Calculated properties

Li2H6PtO6 (space group No. 147), Pb atom occupying a Li lattice site (Pb_Li), 1/6 substitution by HSE06+D3(BJ) -> calculated widest gap near the Fermi level 2.288 eV, calculated gap between filled and empty levels 0.000 eV, net spin moment of the cell 1 μB, largest spin moment on one atom 0.207 μB
Ca2LaCu (space group P4mm) by PET-MAD-S 1.6 (machine-learned potential) -> shear modulus (Hill average) 14.84 GPa, Young's modulus (Hill average) 37.71 GPa, elastic constant C11 54.12 GPa, elastic constant C12 10.45 GPa, elastic constant C13 17.97 GPa, elastic constant C33 45.15 GPa
Pd3NiGe4 (space group Pm), neutral Pd-on-Ni antisite, 32-atom cell by HSEsol -> density of states within about 0.4 eV of the Fermi level 0.232 states/eV per atom
La2Sr, thin film exposing the (110) face, ~8 Å thick, outermost Sr replaced by Eu by DFT-PBEsol (remark: doubtful) -> density of states within about 0.2 eV of the Fermi level 1.700 states/eV per atom
IrBa2O4 (space group No. 123), S atom occupying an O lattice site (S_O), 1/16 substitution by DFT-HSE06 (remark: not the ground state) -> lattice constant a 6.140 Å, lattice constant c 3.668 Å, mean distance from the doped site to its nearest neighbour 2.292 Å, change in volume per atom 2.971 %
NiIr2 (space group No. 62) by DFT-r2SCAN -> lattice constant a 5.293 Å, lattice constant b 3.756 Å, lattice constant c 7.902 Å, density 18.73 g/cm³, mean distance to the nearest neighbour 2.603 Å, shortest distance between two atoms 2.603 Å
TiAl3-type InPd3 by r2SCAN-L -> density of states within about 0.4 eV of the Fermi level 0.522 states/eV per atom
Y2Ag2S2TeSe (space group P1) by MACE-MPA-0+D3(BJ) (machine-learned potential) -> energy of formation -1.26 eV/atom
PdNiSi2 (space group No. 99) by DFT-HSE06 -> calculated band gap 0.00 eV
SnPdZr (space group No. 194), neutral vacant Sn site (Va_Sn), 36 atoms per supercell, pure elements as reference by BEEF-vdW (remark: doubtful: it includes the strain energy of another functional's geometry) -> defect formation energy 1.98 eV
purple plague (AuAl2) (space group Fm-3m), V substituting for Au, 1 in 8 by DFT-PBEsol (remark: doubtful) -> substitution energy 3.02 eV
Mg2CdZnSe4 (space group I-42m), (100) surface, 14.8 Å film by DFT-HSE06 -> surface energy 1.06 J/m2
NbIr, (101) film, about 9 Å thick by DFT-PBEsol -> density of states within about 0.2 eV of the Fermi level 0.878 states/eV per atom
SrHN(110) surface (space group No. 62), film 10.4 angstroms in thickness by SG4 (remark: doubtful: it includes the strain energy of another functional's geometry) -> surface energy 0.51 J/m2
GaRuMg, thin film exposing the (100) face, thickness: approx. 10 Å, indexing: ordered cell by DFT-HSE06 -> work function 4.23 eV
Al4CuRh3La2 (space group No. 115), Pt atom occupying a Cu lattice site (Pt_Cu), 1/4 substitution by DFT-PBEsol -> density of states within about 0.4 eV of the Fermi level 0.721 states/eV per atom